Calculated properties

At the ωB97M-V//r2SCAN+rVV10 level, the etch step (*O)3SiF + HF(g) → (*O)2SiF2 + *OH (HF breaking the Si-O back bond) on OH-terminated α-cristobalite SiO2(101) (4.9 single silanols/nm²) (1.63 nm² cell) (remark: not checked against measurements) shows an adsorption energy before reaction (negative if bound) of -0.61 eV, a reaction energy (from the separated reactants to the product) of 0.12 eV and a reaction energy (from the separated reactants to the product, at the best site found) of -0.41 eV.
According to r2SCAN+rVV10, the reaction SiMe3(NMe2) → SiMe3* + NMe2* (dissociative adsorption) on uncovered Cu(100) surface (1.01 nm² cell) (remark: not checked against measurements) has an adsorption energy before reaction (negative if bound) of -1.08 eV and a reaction energy (from the separated reactants to the product) of -0.82 eV.
According to HSE06-D3(BJ)//r2SCAN+rVV10, the reaction Si2H6(g) → Si2H5* + H* (dissociative adsorption) at facing atoms of two dimer rows (bare Si and bare Si) on clean Si(001) 2×1 (2.36 nm² cell) (remark: not checked against measurements) has an adsorption energy before reaction (negative if bound) of -0.83 eV.
According to rev-vdW-DF2//r2SCAN+rVV10, the reaction GeCl4(g) → GeCl3* + Cl* (dissociative adsorption) at neighbouring atoms of two dimers in one row (bare Ge and bare Ge) on otherwise H-covered Si(001)-2×1 (2.36 nm² cell) (remark: not checked against measurements) has an adsorption energy before reaction (negative if bound) of -0.38 eV and a reaction energy (from the separated reactants to the product) of -2.63 eV.